dissociation of adsorbed SiF2I2 into adsorbed SiFI2 and F on Ni/Si-terminated NiSi(010) (b < a < c setting)
functional: RPBE//rev-vdW-DF2
remark: the path may rise further; only an estimate, as no saddle converged; the reactant is unbound in this method, so this means little
activation barrier from the adsorbed reactant: 0.34 eV

elementary step SiCl$_{2}$F$_{2}$* → SiClF$_{2}$* + Cl* at the Si/Ti-terminated (0001) surface of Ti$_{5}$Si$_{3}$
functional: optB88-vdW//rev-vdW-DF2
remark: the same calculation in rev-vdW-DF2 missed its lab check; the program warned about an electronic state; the barrier may be too low, as DFT didn't follow the whole path; it probably has a faster way to split
activation barrier from the adsorbed reactant: 0.25 eV
energy of the transition state relative to the gas-phase reactant: -1.94 eV

the reaction SiI3N(CH3)2* → SiI2N(CH3)2* + I* on Si-terminated HfSi(210) (axes b < c < a)
functional: optB88-vdW//rev-vdW-DF2
remark: the same calculation in rev-vdW-DF2 missed its lab check; an adsorbate has partly split; it probably has a faster way to split; further bonds break past the saddle
activation barrier from the adsorbed reactant: 0.11 eV

splitting of surface-bound N$_{2}$H$_{4}$ into 2 surface-bound NH$_{2}$ fragments on the (110) face of molybdenum already carrying 1.1 C$_{6}$H$_{6}$ per square nanometer, 1.75 nm² surface supercell
functional: optB88-vdW//rev-vdW-DF2
remark: the same calculation in rev-vdW-DF2 missed its lab check on clean surfaces' barriers
activation barrier from the adsorbed reactant: 0.37 eV
reverse activation barrier from the separately adsorbed products: 3.16 eV